DFT results

## Th2Co2In (010) surface in Cmmm, no. 65
RPBE results
remark: on the Th side of (010), next to Co and Th
dissociation barrier of adsorbed N2 (RPBE): 0.64 eV
RPBE activation energy for N2 dissociation from the gas phase: 0.25 eV
dissociative chemisorption energy of N2 with fragments on neighbouring sites at the RPBE level: -2.34 eV

## LaMg4Zn (10-10) surface in P-6m2, no. 187
RPBE results
remark: on the LaMg side of (10−10), next to La and Mg
dissociation barrier of adsorbed N2 (RPBE): 0.61 eV
dissociative chemisorption energy of N2 with fragments on neighbouring sites at the RPBE level: -2.88 eV

## Ca2La4CoGe5 (001) surface in P2_1/m, no. 11
RPBE results
remark: on (001), next to Co and La
dissociation barrier of adsorbed N2 (RPBE): 1.18 eV

## Sc3Ru4Bi (110) surface in Im-3m, no. 229
RPBE results
remark: on the ScRu side of (110), next to Ru and Sc
dissociation barrier of adsorbed N2 (RPBE): 1.45 eV
RPBE transition-state energy for N2 dissociation: 0.08 eV
dissociative chemisorption energy of N2 with fragments on neighbouring sites at the RPBE level: -0.70 eV

## Er3Ru2GaGe2 (100) surface in C2/m, no. 12
RPBE results
remark: on (100), nearest to Ge
dissociation barrier of adsorbed N2 (RPBE): 1.20 eV
RPBE activation energy for N2 dissociation from the gas phase: 0.63 eV
dissociative chemisorption energy of N2 with fragments on neighbouring sites at the RPBE level: -1.50 eV
RPBE transition-state energy for N2 dissociation: 0.63 eV

## ScZr5Ru8Bi2 (110) surface in P4/mmm, no. 123
RPBE results
remark: on the ZrRu side of (110), next to Ru and Zr
dissociation barrier of adsorbed N2 (RPBE): 1.02 eV
dissociative chemisorption energy of N2 with fragments on neighbouring sites at the RPBE level: -2.32 eV

## Y2Fe9Al8 (0001) surface in R-3m, no. 166
RPBE results
remark: on the Al side of (0001), next to Fe and Y
dissociation barrier of adsorbed N2 (RPBE): 0.49 eV
dissociative chemisorption energy of N2 with fragments on neighbouring sites at the RPBE level: -1.53 eV